Calculations on LiCo2F6 (P42nm) with PBE+U yield a maximum local spin moment of 3.250 μB.